DFT results

Ta2VN3 in P-62m
functional: MS2
theoretical band gap E<sub>g</sub>: 0.0 eV

Fe2PtNi in P2/m
functional: DFT-LDA
remark: doubtful: it includes the strain energy of another functional's geometry
E<sub>form</sub>: 0.0 eV per atom

ordered Ba<sub>0.5</sub>Ca<sub>0.5</sub>SnO<sub>3</sub> in Imm2
functional: DFT (PBE)
electron effective mass m*: 0.33 m_0

ordered Hf<sub>0.75</sub>Zr<sub>0.25</sub>O<sub>2</sub> in P-4m2, (100) in-plane biaxial strain of +0.8%
functional: BLYP
theoretical minimum direct band gap: 4.375 eV

As<sub>3</sub>Ga<sub>4</sub>In<sub>3</sub>Sb<sub>4</sub> in R3m, [0001] axis strained uniaxially by -1.5%
functional: MACE-MPA-0+D3(BJ) (machine-learned potential)
strain energy E<sub>s</sub>: 1.716 meV atom⁻¹
applied uniaxial stress (σ > 0 for tension): -1.278 GPa

ordered Sn<sub>0.5</sub>Ge<sub>0.5</sub>O<sub>2</sub> in I4<sub>1</sub>md, (001) in-plane biaxial strain of +3%
functional: DFT (PBEsol)
remark: doubtful
ε(0): 45

copper cobalt oxide CuCoO<sub>2</sub> in P4/mmm
functional: DFT (PBE)
remark: not the ground state
calculated density: 6.643 g/cm^3
mean nearest-neighbor separation: 2.046 Å
lattice constant a: 2.894 Å
c-axis length: 4.611 Å
average nearest-neighbor distance at the 4-coordinate Co site: 2.046 Å

zirconium hafnium nitride ZrHf<sub>5</sub>N<sub>6</sub> in C2/m
functional: DFT (PBE)
average nearest-neighbor distance at the 6-coordinate Hf site: 2.265 Å